DFT results

DFT (r2SCAN) run on TiRu6Si5 (010) (space group Cmmm), thickness t = 6.2 Å finished: mean nearest-neighbour distance = 2.504 angstrom, geometric slab thickness excluding atomic radii = 4.266 angstrom, shortest interatomic distance d_min = 2.489 angstrom
DFT (r2SCAN) run on TaAu5 (space group C2/m), (100) surface, 6.0 Å film finished: mean nearest-neighbour distance = 2.798 angstrom, geometric slab thickness excluding atomic radii = 3.764 angstrom, shortest interatomic distance d_min = 2.784 angstrom
DFT (r2SCAN) run on PdZn5 (010) (space group Amm2), thickness t = 4.2 Å finished: mean nearest-neighbour distance = 2.564 angstrom, geometric slab thickness excluding atomic radii = 2.816 angstrom, shortest interatomic distance d_min = 2.538 angstrom
r2SCAN+D3(BJ) run on InGaS2 (space group P63mc), sheet, 3 layers finished: mean nearest-neighbour distance = 2.428 angstrom, distance between the outermost atomic planes = 20.92 angstrom, mean spacing of neighbouring layers = 8.013 angstrom
hybrid DFT (HSE06) run on MgNiO3 (space group R-3), (0001) surface, 9.0 Å film finished: mean nearest-neighbour distance = 1.864 angstrom, geometric slab thickness excluding atomic radii = 6.707 angstrom, shortest interatomic distance d_min = 1.808 angstrom
r2SCAN+D3(BJ) run on TiSe2 (titanium(IV) selenide) (space group P6_3/mmc), atomically thin sheet, 1 monolayer finished: mean nearest-neighbour distance = 2.550 angstrom, distance between the outermost atomic planes = 3.053 angstrom, a = 3.539 angstrom
DFT (r2SCAN) run on Ti4Fe (100) (space group I4/m), thickness t = 7.1 Å finished: mean nearest-neighbour distance = 2.466 angstrom, geometric slab thickness excluding atomic radii = 6.217 angstrom, shortest interatomic distance d_min = 2.388 angstrom
DFT (PBEsol) run on MgCe2Ni2 (100) (space group P4/mbm), thickness t = 7.4 Å finished: mean nearest-neighbour distance = 2.773 angstrom, geometric slab thickness excluding atomic radii = 6.419 angstrom, shortest interatomic distance d_min = 2.684 angstrom
r2SCAN+D3(BJ) run on Sb4SeTe5 (space group P2/m), sheet, 1 layer finished: mean nearest-neighbour distance = 2.992 angstrom, distance between the outermost atomic planes = 7.385 angstrom, a = 4.219 angstrom, unit cell dimension b = 7.304 angstrom
DFT (PBEsol) run on HoPd2Si2 (100) (space group I4/mmm), thickness t = 4.1 Å finished: mean nearest-neighbour distance = 2.475 angstrom, geometric slab thickness excluding atomic radii = 2.373 angstrom, shortest interatomic distance d_min = 2.373 angstrom
DFT (r2SCAN) run on WGa2SbO8 (space group Cmmm) (remark: doubtful: the cells may be in different spin or electronic states, so their differences needn't come from the stated change) finished: mean nearest-neighbour distance = 1.959 angstrom, average nearest-neighbor distance around W (CN = 6) = 1.952 angstrom
hybrid DFT (HSE06) run on Zn4SSe2Te (11-20) (space group R3m), thickness t = 4.0 Å finished: mean nearest-neighbour distance = 2.367 angstrom, geometric slab thickness excluding atomic radii = 2.912 angstrom, shortest interatomic distance d_min = 2.257 angstrom
DFT (r2SCAN) run on PbSn2Te3 (100) (space group Immm), thickness t = 11.2 Å finished: mean nearest-neighbour distance = 3.092 angstrom, geometric slab thickness excluding atomic radii = 9.050 angstrom, shortest interatomic distance d_min = 3.034 angstrom
DFT (PBEsol) run on Mn3Si (trimanganese silicide) (space group Pmmn), (001) surface, thickness t = 12.7 Å (remark: doubtful) finished: mean nearest-neighbour distance = 2.410 angstrom, geometric slab thickness excluding atomic radii = 10.99 angstrom, shortest interatomic distance d_min = 2.394 angstrom
DFT (PBEsol) run on DyCuSn (11-20) (space group P6_3mc), thickness t = 4.5 Å finished: mean nearest-neighbour distance = 2.648 angstrom, geometric slab thickness excluding atomic radii = 2.480 angstrom, shortest interatomic distance d_min = 2.640 angstrom
DFT (r2SCAN) run on Ba4LaO5 (100) (space group I4), thickness t = 4.3 Å finished: mean nearest-neighbour distance = 2.378 angstrom, geometric slab thickness excluding atomic radii = 3.934 angstrom, shortest interatomic distance d_min = 2.073 angstrom